With GLLB-SC, we obtain for ordered Sn0.5Si0.5O2 (space group No. 65) (+3% biaxial strain in the (010) plane) a calculated bandgap of 3.74 eV. With r²SCAN, we obtain for francium scandium sulfide (FrScS2) (space group No. 194) (on the lattice of FrScSe2) a mean nearest-neighbor separation of 2.956 Å and a mean S-site bond distance (CN = 3) of 2.713 Å. Calculations on AgBO2 (space group No. 15) with AFQMC yield a crystal binding energy relative to isolated atoms of 5.219 eV per atom. With DD-r²SCANH, we obtain for Ga3BP4 (space group No. 160) (+2% uniaxial strain along [0001]) a calculated lowest direct band-gap energy E_dir of 1.639 eV. Calculations on Y6Hg2AlIn3 (space group I4mm) with r²SCAN-L yield a calculated bandgap of 0.00 eV. Calculations on SrCuPtSn2 intermetallic (space group No. 119) with PET-OMat-S (machine-learned potential) yield a lowest optical phonon frequency at Γ (imaginary shown as negative) of -44.40 cm^-1. With optB88-vdW, we obtain for Cu3SbS4 (space group No. 215) a Poisson's ratio (Hill) of 0.377, a longitudinal acoustic velocity (polycrystalline average) of 4.531 km/s, a polycrystalline transverse sound velocity of 2.012 km/s and an elastic Debye temperature θ_D of 246.9 K. With PBEsol, we obtain for ZrCoNiSi2 (space group I-4m2) (+1% uniaxial strain along [001]) a net magnetization of 0.03 μB/atom. Calculations on V2MoRh (space group Fm-3m) with HSE06 yield a formation energy per atom of -0.28 eV per atom. With LDA, we obtain for Mg6LaHf intermetallic (space group No. 123) a formation energy per atom of 0.05 eV per atom. Calculations on Ti6AgIn (space group Pm-3) with PBEsol+DMFT yield a largest screened d-shell local moment in the paramagnetic phase of 0.227 μ_B, a largest instantaneous d-electron local moment of 1.688 μ_B and a quasiparticle mass enhancement of 1.261. With PET-OMat-S+D3(BJ) (machine-learned potential), we obtain for BClBrI (space group No. 11) a K_0 of 6 GPa. Calculations on SnGe2Si3N8 (space group No. 166) with PBEsol yield a calculated bandgap of 1.82 eV. Calculations on BaNi3O4 (space group Cmmm) with r²SCAN (remark: doubtful: the run may have ended in a false, metastable or unconverged electronic or spin state) yield a lowest optical phonon frequency at Γ (imaginary shown as negative) of -83.56 cm^-1. Calculations on Li3H3ICl2Br3 (space group Cm) with r²SCAN yield a mean nearest-neighbor distance d_NN(Cl) of 1.306 Å and a mean nearest-neighbor distance d_NN(I) of 1.656 Å. Calculations on Pb3Sn2SeTe4 (space group No. 107) (at 6 GPa) with PBEsol yield a lowest optical phonon frequency at Γ (imaginary shown as negative) of 18.05 cm^-1.